We ran ωB97M-V/SMD//B3LYP-D4 on the second transition state in the aqueous cleavage of the Si-O bond of Si(OH)3-OPO(OH)2 (a cluster model of phosphosilicate glass) by F⁻ with NH4⁺ (3 further explicit waters, etchant at 1 mol/L, its parts already together, associative path; at this point: Si-O breaks) and found that its Wiberg bond index of the Si–O bond to the leaving group is 0.23, its q_IAO(central Si) is 1.95 e and its IAO charge on the leaving O is -1.02 e.
When the intermediate in the aqueous cleavage of the Si-O bond of Si(CH3)(OH)2-OSiH3 (a cluster model of a low-k organosilicate) by H3PO4 (2 further explicit waters, etchant at 1 mol/L, associative path; at this point: adduct) is calculated with ωB97M-V/SMD//B3LYP-D4, the Wiberg bond index of the Si–O bond to the leaving group is 0.72, the q_IAO(central Si) is 1.78 e and the IAO charge on the leaving O is -1.01 e.
We ran ωB97M-V/SMD//B3LYP-D4 on the second transition state in the aqueous cleavage of the Si-O bond of Si(OSiH3)(CH3)2-OSiH3 (a cluster model of a low-k organosilicate) by H3PO4 with H3O⁺ (3 further explicit waters, etchant at 1 mol/L, its parts already together, associative path; at this point: Si-O breaks and H transfer) and found that its Wiberg bond index of the Si–O bond to the leaving group is 0.21, its q_IAO(central Si) is 1.66 e and its IAO charge on the leaving O is -0.86 e.
We ran ωB97M-V/SMD//B3LYP-D4 on the second intermediate in the aqueous cleavage of the Si-O bond of Si(OH)2-O in the ring Si(OH)2O(SiH2O)2 (a cluster model of strained SiO2) by H3PO4 with H3O⁺ (3 further explicit waters, etchant at 1 mol/L, its parts already together, associative path; at this point: adduct) and found that its Wiberg bond index of the Si–O bond to the leaving group is 0.59, its q_IAO(central Si) is 1.89 e and its IAO charge on the leaving O is -1.01 e.
We ran ωB97M-V/SMD//B3LYP-D4 on the intermediate in the aqueous cleavage of the Si-O bond of Si(OH)3-OAl(OH)2(H2O) (a cluster model of a silicate of Al) by H3PO4 (3 further explicit waters, etchant at 1 mol/L, associative path; at this point: adduct) and found that its Wiberg bond index of the Si–O bond to the leaving group is 0.53, its q_IAO(central Si) is 1.87 e and its IAO charge on the leaving O is -0.83 e.
When the first intermediate in the aqueous cleavage of the Si-O bond of Si(NH2)(OH)2-OSiH3 (a cluster model of silicon oxynitride) by HF2⁻ with NH4⁺ (3 further explicit waters, etchant at 1 mol/L, its parts already together, associative path; at this point: adduct) is calculated with ωB97M-V/SMD//B3LYP-D4, the Wiberg bond index of the Si–O bond to the leaving group is 0.68, the q_IAO(central Si) is 1.90 e, the IAO charge on the leaving O is -1.03 e and the WBI(Si–F, new bond) is 0.50.
When the second transition state in the aqueous cleavage of the Si-O bond of Si(CH3)2F-OSiH3 (a cluster model of a low-k organosilicate) by water (3 further explicit waters, in pure water, associative path; at this point: H transfer) is calculated with ωB97M-V/SMD//B3LYP-D4, the Wiberg bond index of the Si–O bond to the leaving group is 0.50, the q_IAO(central Si) is 1.72 e and the IAO charge on the leaving O is -1.02 e.
We ran ωB97M-V/SMD//B3LYP-D4 on the first transition state in the aqueous cleavage of the Si-O bond of Si(OSiH3)(OH)2-OH (a cluster model of SiO2) by HF with HCl (3 further explicit waters, etchant at 1 mol/L, its parts already together, associative path; at this point: Si-F forms and 3 H transfers) and found that its Wiberg bond index of the Si–O bond to the leaving group is 0.76, its q_IAO(central Si) is 1.92 e, its IAO charge on the leaving O is -0.91 e and its Wiberg bond index of the forming Si–F bond is 0.21.
When the first intermediate along the aqueous acid-hydrolysis pathway, with H3O⁺, for the Si-O bond of SiF3-OSi(OH)3 (SiO2 cluster) (2 further explicit waters, etchant at 1 mol/L, associative path; at this point: adduct) is calculated with ωB97M-V/SMD//B3LYP-D4, the Wiberg bond index of the Si–O bond to the leaving group is 0.69, the q_IAO(central Si) is 2.06 e and the IAO charge on the leaving O is -1.03 e.
When the first transition state in the aqueous cleavage of the Si-O bond of Si(OSiH3)F2-OSiH3 (a cluster model of SiO2) by OH⁻ (2 further explicit waters, etchant at 1 mol/L, associative path; at this point: Si-O forms and H transfer) is calculated with ωB97M-V/SMD//B3LYP-D4, the Wiberg bond index of the Si–O bond to the leaving group is 0.76, the q_IAO(central Si) is 2.03 e, the IAO charge on the leaving O is -1.01 e and the Wiberg bond index of the forming Si–O bond is 0.14.
When the first intermediate of Si–O bond scission in SiF3-OSi(OH)3 (SiO2 cluster model) by aqueous OH⁻ (4 further explicit waters, etchant at 1 mol/L, associative path; at this point: adduct) is calculated with ωB97M-V/SMD//B3LYP-D4, the Wiberg bond index of the Si–O bond to the leaving group is 0.73, the q_IAO(central Si) is 2.04 e and the IAO charge on the leaving O is -1.03 e.
When the first transition state in the aqueous cleavage of the Si-O bond of Si-OH at a bridgehead of the cage Si(OSiH2O)3SiH (a cluster model of SiO2) by H3PO4 (3 further explicit waters, etchant at 1 mol/L, associative path; at this point: Si-O forms) is calculated with ωB97M-V/SMD//B3LYP-D4, the Wiberg bond index of the Si–O bond to the leaving group is 0.74, the q_IAO(central Si) is 1.89 e, the IAO charge on the leaving O is -0.86 e and the Wiberg bond index of the forming Si–O bond is 0.23.
We ran ωB97M-V/SMD//B3LYP-D4 on the fifth intermediate in the aqueous cleavage of the Si-O bond of SiF3-OSiH3 (a cluster model of SiO2) by NH2OH (by its O) (3 further explicit waters, etchant at 1 mol/L, associative path; at this point: adduct) and found that its Wiberg bond index of the Si–O bond to the leaving group is 0.39, its q_IAO(central Si) is 1.94 e and its IAO charge on the leaving O is -0.84 e.
When the second transition state in the aqueous cleavage of the Si-O bond of Si(OH)3-OH by HF2⁻ (4 further explicit waters, etchant at 1 mol/L, associative path; at this point: H transfer) is calculated with ωB97M-V/SMD//B3LYP-D4, the Wiberg bond index of the Si–O bond to the leaving group is 0.45, the q_IAO(central Si) is 1.91 e and the IAO charge on the leaving O is -0.77 e.
We ran ωB97M-V/SMD//B3LYP-D4 on the second intermediate in the aqueous cleavage of the Si-O bond of Si(OSiH3)2Cl-OSiH3 (a cluster model of SiO2) by water (helped by H3PO4) (3 further explicit waters, etchant at 1 mol/L, associative path; at this point: adduct) and found that its Wiberg bond index of the Si–O bond to the leaving group is 0.41 and its IAO charge on the leaving O is -0.84 e.
We ran ωB97M-V/SMD//B3LYP-D4 on the intermediate in the aqueous cleavage of the Si-O bond of Si(GeH3)3-OH (a cluster model of SiGe) by HF2⁻ (3 further explicit waters, etchant at 1 mol/L, associative path; at this point: adduct) and found that its Wiberg bond index of the Si–O bond to the leaving group is 0.44, its q_IAO(central Si) is 0.73 e, its IAO charge on the leaving O is -0.82 e and its WBI(Si–F, new bond) is 0.39.
We ran ωB97M-V/SMD//B3LYP-D4 on the first transition state in the aqueous cleavage of the Si-O bond of SiH(CH3)2-OSiH3 (a cluster model of a silylated oxide or low-k film) by HF2⁻ (3 further explicit waters, etchant at 1 mol/L, associative path; at this point: Si-F forms) and found that its Wiberg bond index of the Si–O bond to the leaving group is 0.58, its q_IAO(central Si) is 1.37 e, its IAO charge on the leaving O is -0.97 e and its Wiberg bond index of the forming Si–F bond is 0.12.
When the second transition state in the aqueous cleavage of the Si-O bond of Si(CF3)(OH)2-OSiH3 (a cluster model of a low-k film or a silane's monolayer) by H3PO4 (3 further explicit waters, etchant at 1 mol/L, associative path; at this point: H transfer) is calculated with ωB97M-V/SMD//B3LYP-D4, the Wiberg bond index of the Si–O bond to the leaving group is 0.45, the q_IAO(central Si) is 1.74 e and the IAO charge on the leaving O is -0.91 e.
When the second transition state for Si–O bond cleavage in Si(OH)2F-OSi(OH)3 (SiO2 cluster model) by HF in aqueous solution (4 further explicit waters, etchant at 1 mol/L, associative path; at this point: H transfer) is calculated with ωB97M-V/SMD//B3LYP-D4, the Wiberg bond index of the Si–O bond to the leaving group is 0.45, the q_IAO(central Si) is 1.97 e and the IAO charge on the leaving O is -0.94 e.
We ran ωB97M-V/SMD//B3LYP-D4 on the intermediate in the aqueous cleavage of the Si-O bond of SiF3-OSiH3 (a cluster model of SiO2) by acid hydrolysis with H3O⁺ (no further explicit waters, etchant at 1 mol/L, associative path; at this point: adduct) and found that its Wiberg bond index of the Si–O bond to the leaving group is 0.46, its q_IAO(central Si) is 2.10 e and its IAO charge on the leaving O is -0.80 e.
When transition state no. 3 for the aqueous hydrolysis of the Si-O bond in the SiO2 cluster model SiF3-OSi(OH)3 by H2O (6 further explicit waters, in pure water, associative path; at this point: H transfer) is calculated with ωB97M-V/SMD//B3LYP-D4, the Wiberg bond index of the Si–O bond to the leaving group is 0.43, the q_IAO(central Si) is 2.02 e and the IAO charge on the leaving O is -0.91 e.
When the fifth intermediate in the aqueous cleavage of the Si-O bond of Si(OSiH3)F2-OSiH3 (a cluster model of SiO2) by OH⁻ (6 further explicit waters, etchant at 1 mol/L, associative path; at this point: adduct) is calculated with ωB97M-V/SMD//B3LYP-D4, the Wiberg bond index of the Si–O bond to the leaving group is 0.37, the q_IAO(central Si) is 1.89 e and the IAO charge on the leaving O is -0.84 e.
When the third transition state in the aqueous cleavage of the Si-O bond of Si(NH2)3-OSiH3 (a cluster model of silicon oxynitride) by HO2⁻ (keeping its O-O bond) (3 further explicit waters, etchant at 1 mol/L, associative path; at this point: Si-O forms) is calculated with ωB97M-V/SMD//B3LYP-D4, the Wiberg bond index of the Si–O bond to the leaving group is 0.60, the q_IAO(central Si) is 1.74 e, the IAO charge on the leaving O is -1.02 e and the Wiberg bond index of the forming Si–O bond is 0.13.
We ran ωB97M-V/SMD//B3LYP-D4 on the first transition state in the aqueous cleavage of the Si-O bond of Si(GeH3)3-OH (a cluster model of SiGe) by F⁻ (3 further explicit waters, etchant at 1 mol/L, associative path; at this point: Si-F forms) and found that its Wiberg bond index of the Si–O bond to the leaving group is 0.75, its q_IAO(central Si) is 0.78 e, its IAO charge on the leaving O is -0.91 e and its Wiberg bond index of the forming Si–F bond is 0.19.
When the second transition state in the aqueous cleavage of the Si-O bond of SiF3-OSiH3 (a cluster model of SiO2) by H2F3⁻ (3 further explicit waters, etchant at 1 mol/L, associative path; at this point: Si-F forms and 4 H transfers) is calculated with ωB97M-V/SMD//B3LYP-D4, the Wiberg bond index of the Si–O bond to the leaving group is 0.62, the q_IAO(central Si) is 2.03 e, the IAO charge on the leaving O is -1.00 e and the Wiberg bond index of the forming Si–F bond is 0.09.
We ran ωB97M-V/SMD//B3LYP-D4 on the second intermediate of the SiF3–OSiH3 cluster (modelling SiO2) during hydrolytic cleavage of its Si–O bond in water (4 further explicit waters, in pure water, associative path; at this point: adduct) and found that its Wiberg bond index of the Si–O bond to the leaving group is 0.66, its q_IAO(central Si) is 2.00 e and its IAO charge on the leaving O is -1.01 e.
When the first transition state in the aqueous cleavage of the Si-O bond of Si(OH)3-OH by acid hydrolysis with H3O⁺ (1 further explicit water, etchant at 1 mol/L, associative path; at this point: Si-O forms and H transfer) is calculated with ωB97M-V/SMD//B3LYP-D4, the Wiberg bond index of the Si–O bond to the leaving group is 0.50, the q_IAO(central Si) is 1.93 e, the IAO charge on the leaving O is -0.71 e and the Wiberg bond index of the forming Si–O bond is 0.23.
When the second transition state in the aqueous cleavage of the Si-O bond of Si(OH)3-OC(O)CH3 (a cluster model of deposited SiO2) by H3PO4 (3 further explicit waters, etchant at 1 mol/L, associative path; at this point: Si-O breaks and 2 H transfers) is calculated with ωB97M-V/SMD//B3LYP-D4, the Wiberg bond index of the Si–O bond to the leaving group is 0.42, the q_IAO(central Si) is 1.90 e and the IAO charge on the leaving O is -0.62 e.
When the second transition state in the aqueous cleavage of the Si-O bond of SiF3-OH by water (helped by H3PO4) (3 further explicit waters, etchant at 1 mol/L, associative path; at this point: 2 H transfers) is calculated with ωB97M-V/SMD//B3LYP-D4, the Wiberg bond index of the Si–O bond to the leaving group is 0.70, the q_IAO(central Si) is 2.03 e and the IAO charge on the leaving O is -0.88 e.
When the fifth transition state in the aqueous cleavage of the Si-O bond of SiF3-OGa(OH)2(H2O) (a cluster model of a silicate of Ga) by HF (3 further explicit waters, etchant at 1 mol/L, associative path; at this point: Si-O breaks) is calculated with ωB97M-V/SMD//B3LYP-D4, the Wiberg bond index of the Si–O bond to the leaving group is 0.07, the q_IAO(central Si) is 2.03 e and the IAO charge on the leaving O is -0.90 e.
We ran ωB97M-V/SMD//B3LYP-D4 on the first intermediate in the aqueous cleavage of the Si-O bond of Si(OH)3-OHf(OH)3 (a cluster model of a silicate of Hf) by F⁻ (3 further explicit waters, etchant at 1 mol/L, associative path; at this point: adduct) and found that its Wiberg bond index of the Si–O bond to the leaving group is 0.74, its q_IAO(central Si) is 1.88 e, its IAO charge on the leaving O is -0.98 e and its WBI(Si–F, new bond) is 0.42.
We ran ωB97M-V/SMD//B3LYP-D4 on the second transition state in the aqueous cleavage of the Si-N bond of Si(NH2)3-NHSi(OH)3 (a silicon nitride cluster model) by HF with H3O⁺ (3 further explicit waters, etchant at 1 mol/L, its parts already together, associative path; at this point: Si-O forms) and found that its Wiberg bond index of the forming Si–O bond is 0.18.